DFT results

SrPd₃Al₅ in Cmcm was studied in DFT-r2SCAN, where its reflectance at 450 nm equals 41 %, its reflectance at 550 nm equals 58 %, its reflectance at 633 nm equals 71 % and its reflectance at 650 nm equals 72 %. Within DFT-r2SCAN, Ag₁₀Si₃S₁₁ in P-1 is found to have an electron m* at 25° relative to [1−10] of 0.26 m₀, an electron effective mass perpendicular to the ab plane of 0.32 m₀ and an electron m* at 11° relative to [110] of 0.35 m₀. Within DFT-r2SCAN, YMg3Pd4 in P4/mmm is found to have a mean atoms-in-molecules (AIM) charge on Y of 1.66 e, a mean atoms-in-molecules (AIM) charge on Mg of 1.57 e and a mean atoms-in-molecules (AIM) charge on Pd of -1.59 e. CaYMg₂ in P4/mmm was studied in DFT-r2SCAN, where its ε2^inter(0.5 eV) equals 54, its ε2^inter(0.75 eV) equals 40, its ε2^inter(1 eV) equals 22, its ε2^inter(1.25 eV) equals 14, its ε2^inter(1.5 eV) equals 15 and its ε2^inter(2 eV) equals 10. Na₃AgH₄ in Pmn2₁ was studied in DFT-r2SCAN, where its electron effective mass along the c axis equals 0.43 m₀, its me*[100] equals 0.62 m₀ and its effective electron mass in the b direction equals 2.5 m₀. V₆NiSb in Pm-3 was studied in DFT-r2SCAN, where its V local moment equals 0.42 μ_B and its Ni local moment equals 0.54 μ_B. La₃RhAg in Pnma was studied in DFT-r2SCAN, where its maximum ρλ over the transport axes equals 40.2 ×10⁻¹⁶ Ω m². Within DFT-r2SCAN, Mg₃PdAu₂ in P4/mmm is found to have a maximum ρλ over the transport axes of 11.3 ×10⁻¹⁶ Ω m².